When CaSnSi4O10 (space group P4/ncc) is calculated with r2SCAN shifted to the HSE06 gap, the long-wavelength index of refraction is 1.69, the electronic contribution to the dielectric constant is 2.86, the n(589 nm) is 1.72, the Δn(λ → ∞) is 0.022, the birefringence at 589 nm is 0.022 and the Abbe coefficient is 37.
We ran r2SCAN+rVV10 shifted to the HSE06 gap on SnYCsCl6 (space group #149) and found that its long-wavelength index of refraction is 1.75, its electronic contribution to the dielectric constant is 3.06, its n(589 nm) is 1.80, its Δn(λ → ∞) is 0.044, its birefringence at 589 nm is 0.053 and its Abbe coefficient is 23.
We ran r2SCAN+U shifted to the HSE06 gap on FeAgF4 (space group #63) and found that its long-wavelength index of refraction is 1.64, its electronic contribution to the dielectric constant is 2.69, its n(589 nm) is 1.68, its Δn(λ → ∞) is 0.061, its birefringence at 589 nm is 0.078 and its Abbe coefficient is 22.
When Ba2Ge5N8 (space group #31) is calculated with r2SCAN shifted to the HSE06 gap, the long-wavelength index of refraction is 2.18, the electronic contribution to the dielectric constant is 4.77, the n(589 nm) is 2.25, the Δn(λ → ∞) is 0.046, the birefringence at 589 nm is 0.051 and the Abbe coefficient is 26.
When scheelite-type scandium orthovanadate (space group #88) is calculated with r2SCAN shifted to the HSE06 gap, the long-wavelength index of refraction is 2.32, the electronic contribution to the dielectric constant is 5.38, the n(589 nm) is 2.41, the Δn(λ → ∞) is 0.177, the birefringence at 589 nm is 0.200 and the Abbe coefficient is 21.
When BaCaAuSb (space group F-43m) is calculated with r2SCAN+rVV10 shifted to the HSE06 gap, the long-wavelength index of refraction is 4.36, the electronic contribution to the dielectric constant is 19.0, the n(589 nm) is 3.21, the E_onset (direct absorption, α = 1/μm) is 1.27 eV, the calculated excess of the optical onset over the energy gap is 0.47 eV and the E_onset (direct absorption, α = 10/μm) is 1.27 eV.
When Ba3W2O9 (space group R-3m) is calculated with r2SCAN shifted to the HSE06 gap, the long-wavelength index of refraction is 2.14, the electronic contribution to the dielectric constant is 4.57, the n(589 nm) is 2.20, the Δn(λ → ∞) is 0.108, the birefringence at 589 nm is 0.118 and the Abbe coefficient is 26.
We ran r2SCAN+rVV10 shifted to the HSE06 gap on RuSrCsCl6 (space group #149) and found that its long-wavelength index of refraction is 1.69, its electronic contribution to the dielectric constant is 2.87, its n(589 nm) is 1.74, its Δn(λ → ∞) is 0.016, its birefringence at 589 nm is 0.039 and its E_onset (direct absorption, α = 1/μm) is 2.29 eV.
When KRuInH6 (space group P312) is calculated with r2SCAN shifted to the HSE06 gap, the long-wavelength index of refraction is 2.03, the electronic contribution to the dielectric constant is 4.11, the n(589 nm) is 2.10, the Δn(λ → ∞) is 0.257, the birefringence at 589 nm is 0.312 and the Abbe coefficient is 18.
When CaYCuSe3 (space group P21/m) is calculated with r2SCAN shifted to the HSE06 gap, the long-wavelength index of refraction is 2.56, the electronic contribution to the dielectric constant is 6.53, the n(589 nm) is 2.79, the Δn(λ → ∞) is 0.067, the birefringence at 589 nm is 0.110 and the E_onset (direct absorption, α = 1/μm) is 2.28 eV.
We ran r2SCAN+rVV10 shifted to the HSE06 gap on BaSi2S5 (space group #227) and found that its long-wavelength index of refraction is 2.15, its electronic contribution to the dielectric constant is 4.64, its n(589 nm) is 2.23, its Abbe coefficient is 23, its E_onset (direct absorption, α = 1/μm) is 4.38 eV and its calculated excess of the optical onset over the energy gap is 0.69 eV.
We ran r2SCAN shifted to the HSE06 gap on Cs2TlGa3F12 (space group R-3m) and found that its long-wavelength index of refraction is 1.54, its electronic contribution to the dielectric constant is 2.37, its n(589 nm) is 1.55, its Δn(λ → ∞) is 0.015, its birefringence at 589 nm is 0.016 and its Abbe coefficient is 58.
When Rb2TlTaSe4 (space group I-42m) is calculated with r2SCAN+rVV10 shifted to the HSE06 gap, the long-wavelength index of refraction is 2.29, the electronic contribution to the dielectric constant is 5.27, the n(589 nm) is 2.47, the Δn(λ → ∞) is 0.249, the birefringence at 589 nm is 0.326 and the Abbe coefficient is 9.1.
When MnRb2I5 (space group #107) is calculated with r2SCAN+U+rVV10 shifted to the HSE06 gap, the long-wavelength index of refraction is 3.44, the electronic contribution to the dielectric constant is 11.8, the n(589 nm) is 1.40, the Δn(λ → ∞) is 1.718, the birefringence at 589 nm is 0.520 and the E_onset (direct absorption, α = 1/μm) is 0.44 eV.
Measurements on Ge4Sb2Te7 (amorphous) find a refractive index of 3.4 (film, at 405 nm, 298 K). When rhombohedral GST427 is calculated with r2SCAN+rVV10 shifted to the HSE06 gap, the long-wavelength index of refraction is 7.04, the electronic contribution to the dielectric constant is 49.6, the n(589 nm) is 4.31, the Δn(λ → ∞) is 0.444, the birefringence at 589 nm is 0.595 and the E_onset (direct absorption, α = 1/μm) is 0.59 eV.
We ran r2SCAN shifted to the HSE06 gap on AgGeTeO6 (space group #15) and found that its long-wavelength index of refraction is 2.36, its electronic contribution to the dielectric constant is 5.57, its n(589 nm) is 3.32, its Δn(λ → ∞) is 0.428, its birefringence at 589 nm is 1.515 and its E_onset (direct absorption, α = 1/μm) is 2.18 eV.
We ran r2SCAN+rVV10 shifted to the HSE06 gap on Fr3H2I (space group #164) and found that its long-wavelength index of refraction is 1.78, its electronic contribution to the dielectric constant is 3.16, its n(589 nm) is 1.84, its Δn(λ → ∞) is 0.024, its birefringence at 589 nm is 0.030 and its Abbe coefficient is 17.
When PON (phosphoryl nitride) (space group #9) is calculated with r2SCAN shifted to the HSE06 gap, the long-wavelength index of refraction is 1.77, the electronic contribution to the dielectric constant is 3.12, the n(589 nm) is 1.79, the Δn(λ → ∞) is 0.121, the birefringence at 589 nm is 0.130 and the Abbe coefficient is 59.
We ran r2SCAN+rVV10 shifted to the HSE06 gap on ordered Cs0.625K0.375Cl (space group #166) and found that its long-wavelength index of refraction is 1.57, its electronic contribution to the dielectric constant is 2.47, its n(589 nm) is 1.59, its Δn(λ → ∞) is 0.001, its birefringence at 589 nm is 0.002 and its Abbe coefficient is 49.
When Mg4Mo2O9 (space group C2/c) is calculated with r2SCAN+U shifted to the HSE06 gap, the long-wavelength index of refraction is 2.14, the electronic contribution to the dielectric constant is 4.57, the n(589 nm) is 2.28, the Δn(λ → ∞) is 0.079, the birefringence at 589 nm is 0.322 and the E_onset (direct absorption, α = 1/μm) is 1.91 eV.
We ran r2SCAN shifted to the HSE06 gap on NbNaF5 (space group #15) and found that its long-wavelength index of refraction is 1.52, its electronic contribution to the dielectric constant is 2.31, its n(589 nm) is 1.80, its Δn(λ → ∞) is 0.115, its birefringence at 589 nm is 0.794 and its E_onset (direct absorption, α = 1/μm) is 2.17 eV.
When Na3LiPa2Te6 (space group C2/m) is calculated with r2SCAN+rVV10 shifted to the HSE06 gap, the long-wavelength index of refraction is 2.44, the electronic contribution to the dielectric constant is 5.96, the n(589 nm) is 2.63, the Δn(λ → ∞) is 0.134, the birefringence at 589 nm is 0.186 and the E_onset (direct absorption, α = 1/μm) is 2.26 eV.
We ran r2SCAN shifted to the HSE06 gap+SOC on SnMgK2Po4 (space group #121) and found that its long-wavelength index of refraction is 2.98, its electronic contribution to the dielectric constant is 8.85, its n(589 nm) is 2.64, its Δn(λ → ∞) is 0.422, its birefringence at 589 nm is 0.124 and its E_onset (direct absorption, α = 1/μm) is 1.32 eV.
We ran r2SCAN shifted to the HSE06 gap+SOC on Bi3LiO4At2 (space group #38) and found that its long-wavelength index of refraction is 2.84, its electronic contribution to the dielectric constant is 8.07, its n(589 nm) is 3.05, its Δn(λ → ∞) is 0.303, its birefringence at 589 nm is 0.158 and its E_onset (direct absorption, α = 1/μm) is 1.07 eV.